* Co4GeSi3 [R3, no. 146], substitutional indium impurity at the germanium site (In_Ge), substitution level 1/4: DFT-PBEsol cell parameter a 6.279 angstrom, c 7.810 angstrom, doped-site bond distance d_avg, averaged over the 13 nearest neighbours 2.632 angstrom, volume change per atom 2.035 %
* Mg2Si [Fm-3m, no. 225]: DFT (r2SCAN) cell parameter a 6.328 angstrom; vs lab value: a = 6.338 Å (antifluorite, 298 K)